calcium-ferrite-type CaCo2O4, temperature: 300
functional: Boltzmann equation in the hybrid HSE06
direction-averaged lattice thermal conductivity κ_lat at 300 K from the HSE06 phonon BTE: 29.91 W/m-K
lowest directional lattice thermal conductivity at 300 K from the Boltzmann transport equation with HSE06: 18.31 W/m-K
anisotropy factor κ_lat(max)/κ_lat(min) at T = 300 K from the BTE with the HSE06 hybrid functional: 2.85
mode-averaged relative phonon linewidth ⟨Γ/ω⟩ (HSE06 + BTE, 300 K): 0.56 %
wave-like tunneling fraction of κL at 300 K from the Boltzmann transport equation with HSE06: 1.62 %